{"compound": "monolayer NbOCl2 (NbOI2 type)", "system": "at +4% strain along the metal-oxygen chain axis with the other axis held, uniform polarization reversal at fixed lattice, s is the path length over all atoms", "method": "r²SCAN+rVV10", "remark": "not checked against measurements", "polar displacement of the metals along the metal-oxygen chain axis at s = 0.08 Å [Å]": 0.23, "polar displacement of the metals along the metal-oxygen chain axis at s = 0.18 Å [Å]": 0.18, "polar displacement of the metals along the metal-oxygen chain axis at s = 0.27 Å [Å]": 0.12, "polar displacement of the metals along the metal-oxygen chain axis at s = 0.41 Å [Å]": 0.02, "polar displacement of the metals along the metal-oxygen chain axis at s = 0.51 Å [Å]": 0.00}